Simulation summary

crystal  system  functional  exfoliation energy in HSE06+TS [meV/Å²]
2H-molybdenum(IV) telluride  scheme: MBD-FI, parts: layers  HSE06+TS  31.6